## Al1 Cr1 O2 Zr6 (Amm2, No. 38)
r2SCAN+SOC results
theoretical band gap: 0.00 eV

## Ca2 S4 Si1 (P2$_{1}$/m, No. 11)
MS-B86bl results
theoretical band gap: 3.07 eV